First-principles data

Formula & Method & Remark & Internal Hf-N bond length of the adsorbate [Å] & Internal N-H bond length of the adsorbate [Å] \\
\hline
Hf(HCl)(NH)Cl3 adsorbed on Hf/N-terminated HfN(100) & rev-vdW-DF2 & some starts fell apart, so it may be short-lived & 1.99 & 1.02 \\